Simulation summary

monoclinic Ga$_{2}$O$_{3}$, bromine interstitial, lowest-energy state along the hop path by DFT (PBEsol) (remark: not checked against measurements) -> defect relaxation volume in charge state +1 at E$_{F}$ = E$_{VBM}$ 22.8 Å3, V$_{rel}$ (q = +1, E$_{F}$ = CBM) 30.1 Å3
gaseous RhCp(SMe2), name: (cyclopentadienyl)(dimethyl sulfide)rhodium by ωB97M-V//ωB97X-D3(BJ) (remark: not checked against measurements; spin-contaminated; lacks the spin-orbit correction) -> negative-ion vertical detachment energy 0.94 eV
an O vacancy near the interface of orthorhombic Hf0.5Zr0.5O2(100) on amorphous SiO2, 5.9 Å into the orthorhombic Hf0.5Zr0.5O2 from interface 1, total charge +1, reaction: H in the O vacancy → the vacancy + H on a nearby anion by HISS (remark: one path at one site in one model; not checked against measurements) -> forward reaction barrier 3.01 eV, reverse activation energy 0.12 eV, E$_{FS}$ − E$_{IS}$ 2.89 eV
bare, distorted (100) surface of cubic TaN, O atom (bonded to C, and to Ta of the surface; accepting an H bond from O) of intact adsorbed hexafluoroacetylacetone (enol), surface concentration Γ = 0.65 nm⁻² by RPBE ΔSCF on r2SCAN+rVV10 geometries (remark: not checked against measurements; the thin slab distorts; the surface is metastable, as it has a lower form; the slab is probably too thin, so it may be 0.4 eV off) -> core-level O 1s binding-energy shift (relative to O bonded to C in gaseous Hhfac, after adding the adsorbate-free surface's work function) -3.62 eV
gas-phase reaction SiH(NMe2)3 → Si(NMe2)3 + H by PBE0-D3(BJ) -> enthalpy of bond dissociation at 298 K 374.2 kJ/mol, ΔS$_{rxn}$ at 298 K and 1 bar 132 J/(mol K)
amorphous-phase Al$_{2}$O$_{3}$, θ(F) = 7.2 nm⁻², ligand transfer F* + AlCl(CH3)2 → CH3* + AlFCl(CH3), which hands CH3 to a top Al atom (originally bonded to 2 O and 2 F), simulation cell with a 1.11 nm² cross-section parallel to the surface by transition-state theory on ωB97M-V//r2SCAN+rVV10 (remark: r2SCAN+rVV10 missed its lab check on barriers; a higher saddle may lie on the way; one patch of a glass that a learned potential made; the products lie above the transition state; the surface is metastable, as it has a lower form) -> log10 of the first-order rate constant in s⁻¹ for reaction of the adsorbed reactant at 150 °C 0.7, log10 of the first-order rate constant in s⁻¹ for reaction of the adsorbed reactant at 250 °C 2.9, log10 of the first-order rate constant in s⁻¹ for reaction of the adsorbed reactant at 350 °C 4.5
Ga3≡N• dangling bond near the Al$_{2}$SiO$_{5}$/GaN(0001) interface, 1.1 Å into the GaN from interface 2, the N face, (000-1), of GaN against Al2SiO5, total charge 0, reaction: among the atoms of N• + H2, a step that breaks N-H and forms N-H by r2SCAN + transition-state theory with a kT/h prefactor (remark: one path at one site in one model; a more direct path may be much lower; not checked against measurements) -> decadic logarithm of the forward rate constant in 1/s, corrected for zero-point energy, at 125 °C 5.2, decadic logarithm of the forward rate constant in 1/s, corrected for zero-point energy, at 400 °C 8.6, log10 of the reverse-reaction rate per second with zero-point vibrational energy correction, 125 °C 5.2, log10 of the reverse-reaction rate per second with zero-point vibrational energy correction, 400 °C 8.6
an isolated pair of neutral Br and Ir atoms, lowest electronic state found, relative to the separate atoms by scalar-relativistic PBE0 (remark: not checked against measurements) -> interatomic potential energy U(r) at r = 0.8 Å 562.3 eV, interatomic potential energy U(r) at r = 0.9 Å 346.6 eV, interatomic potential energy U(r) at r = 1 Å 215.8 eV
aqueous equilibrium [In(H2O)6]³⁺ + CN⁻ ⇌ [In(CN)(H2O)6]²⁺, ligand, in any protonation state: cyanide by r2SCAN-D4/SMD//B3LYP-D4 with no outer waters (remark: the same calculation in ωB97M-V/SMD missed its lab check; the method's mean absolute error on like measurements is 8.8 log units) -> base-10 logarithm of the binding constant K at 25 °C 13.4
SiO$_{2}$ on polar 4H-SiC surfaces, Si atom (bonded to 4 C at 1.78 to 1.89 Å; 2.6 Å from the defect's centre; 3.6 Å into the 4H-SiC from the interface at the C face (000-1) of 4H-SiC) at interstitial C (charge 0; spin moment 2 μB; 6.1 Å into the 4H-SiC from the interface at the C face (000-1) of 4H-SiC) in a stack by HSE06 ΔSCF (remark: atoms' shifts narrowly missed their lab check; one small model of the interface; the mean of any spin-split line; the frozen core made Si's shifts 12% too large in test molecules) -> Si 2p chemical shift relative to the same atom in the absence of the defect -0.45 eV
gas-phase dissociative ionization e⁻ + GaMe(OAc) → GaMe⁺ + OAc + 2 e⁻ by CCSD(T)//ωB97X-D3(BJ) (remark: not checked against measurements) -> thermochemical threshold at 0 K 11.03 eV
InP (F-43m) with a substitutional carbon concentration of 1.2×10²¹ cm⁻³ (6.25% of the phosphorus sublattice), periodic doping, neutral charge state, lattice vectors held at pristine r2SCAN+rVV10 values, SOC off by r2SCAN meta-GGA (remark: not checked against measurements) -> free holes per dopant 1